First-principles data

According to DFT-PBEsol, Si_Se in NaCl-type MgSe (1-in-27 replacement) (remark: doubtful) has a ΔE_sub of 4.7 eV. At the DFT-PBEsol level, S_Se (site 4 of 6) in monoclinic MgCd3Zn2Se6 (Cm) (1-in-18 replacement) shows a ΔE_sub of -0.3 eV. According to r2SCAN+SOC, Bi_Sn in trigonal SrSn2 (P-3m1) (1-in-18 replacement) (remark: doubtful: it includes the strain energy of another functional's geometry) has a ΔE_sub of 0.7 eV. According to PET-MAD-S 1.6 (machine-learned potential), Zr_Nb (14-fold site) in trigonal Ta2Nb2W7Mo (P3m1) (1-in-6 replacement) has a ΔE_sub of 0.4 eV. According to PET-OMAD-S (machine-learned potential), Zn_Al (next to 6 Al, 2 Fe and 4 La) in orthorhombic LaFeAl4 (Pmma) (1-in-16 replacement) has a ΔE_sub of 0.3 eV. According to PET-OMat-S (machine-learned potential), Ni_Au in hexagonal SrAuP (P63/mmc) (1-in-8 replacement) has a ΔE_sub of 0.2 eV. At the r2SCAN+SOC level, Sb_Sn (site 4 of 4) in monoclinic Ag9Cu3Sn4 (Pm) (1-in-8 replacement) (remark: doubtful: it includes the strain energy of another functional's geometry) shows a ΔE_sub of 0.1 eV. At the SevenNet-0 (machine-learned potential) level, As substituting for O (site 2 of 3) in Y4S3O4 (Amm2) (1 in 12) shows a ΔE_sub of 7.5 eV. According to DFT-r2SCAN, Lu_Sc in tetragonal ScNi2Cu4 (I4/mmm) (1-in-4 replacement) has a ΔE_sub of -0.1 eV. According to PET-OMat-S (machine-learned potential), Ga_Sn in tetragonal AgInSnTe4 (I-4) (1-in-5 replacement) has a ΔE_sub of -0.1 eV. According to r2SCAN+SOC, As_P in a sheet of AgP2F12 (1-in-6 replacement) (remark: doubtful: it includes the strain energy of another functional's geometry) has a ΔE_sub of 3.0 eV. According to DFT-PBEsol, S_O (site 5 of 5) in triclinic Li4TeO5 (P-1) (1-in-20 replacement) (remark: doubtful: the cell isn't fully relaxed) has a ΔE_sub of 3.4 eV. At the r2SCAN+SOC level, Al_Ga (site 1 of 3) in orthorhombic Zr3Ga5 (Cmcm) (1-in-20 replacement) (remark: doubtful: it includes the strain energy of another functional's geometry) shows a ΔE_sub of 0.2 eV. According to DFT-r2SCAN, Nb_Hf in cubic K2HfPoO6 (Fm-3m) (1-in-4 replacement) (remark: doubtful) has a ΔE_sub of 1.3 eV. At the r2SCAN-L level, N_O (next to 2 Ir and 1 W) in orthorhombic IrWO5 (Amm2) (1-in-20 replacement) (remark: doubtful: it includes the strain energy of another functional's geometry) shows a ΔE_sub of 2.6 eV. At the MACE-MPA-0 (machine-learned potential) level, Sn_Ga (9-fold site) in cubic Gd4PdGa12 (Im-3m) (1-in-24 replacement) shows a ΔE_sub of 0.2 eV. At the DFT-PBEsol level, Br_Se (next to 4 Hg) in trigonal Hg3Zn5S5Se3 (P3m1) (1-in-9 replacement) shows a ΔE_sub of 0.1 eV. According to DFT-r2SCAN, Pt_Ag (next to 12 Ag) in cubic AuAg7 (Fm-3m) (1-in-28 replacement) has a ΔE_sub of -0.1 eV. According to DFT-PBEsol, Fe_Cu in rhombohedral BaNiCu2 (R-3m) (1-in-16 replacement) has a ΔE_sub of 0.7 eV. According to DFT-PBEsol, Zn-site B in ZnRb₂Po₂ (Ibam) (on 1 of 6 sublattice sites) has a ΔE_sub of 3.4 eV. At the DFT-HSE06 level, Zn substituting for Hg (site 1 of 2) in MgCd2Hg2Te5 (Cm) (1 in 6) shows a ΔE_sub of -0.6 eV. According to rVV10, S substituting for O (4-fold site) in CaIrO3 (Cmcm) (1 in 18) (remark: doubtful: it includes the strain energy of another functional's geometry) has a ΔE_sub of 3.2 eV. According to DFT-PBEsol, Ga substituting for Cu (site 1 of 2) in Cu2ZnSnS4 (I-4) (1 in 10) has a ΔE_sub of 0.8 eV. According to r2SCAN+D3(BJ)-ATM, Nb_In in hexagonal YInO3 (P63cm) (1-in-6 replacement) (remark: doubtful: it includes the strain energy of another functional's geometry) has a ΔE_sub of -1.7 eV. According to DFT-PBEsol, Al_Sn in trigonal URuSn (P31m) (1-in-9 replacement) has a ΔE_sub of -0.2 eV. At the DFT-PBEsol level, Pd substituting for Pt (site 1 of 4) in Mg2ZrPt9 (P4/mmm) (1 in 18) shows a ΔE_sub of 0.2 eV. At the DFT-r2SCAN level, Ni substituting for Ge (site 1 of 2) in Pd2Ge (P31m) (1 in 9) shows a ΔE_sub of 2.4 eV. At the BEEF-vdW level, As_O in scheelite HfGeO4 (1-in-16 replacement) shows a ΔE_sub of 7.5 eV. According to DFT-PBEsol, Si_Ga in orthorhombic PbGaBO4 (Pnma) (1-in-4 replacement) has a ΔE_sub of -0.9 eV. According to r2SCAN+SOC, Pt_Pd (site 2 of 2) in monoclinic Pd2NiAg3Sn2 (Pm) (1-in-8 replacement) (remark: doubtful: it includes the strain energy of another functional's geometry) has a ΔE_sub of 0.2 eV. According to DFT-r2SCAN, Pd_In in chalcopyrite CuInS2 (1-in-8 replacement) (remark: doubtful) has a ΔE_sub of 1.8 eV. At the DFT-HSE06 level, Cd substituting for Ag in Cs3Ag3P2 (R-3m) (1 in 12) (remark: doubtful) shows a ΔE_sub of 1.0 eV.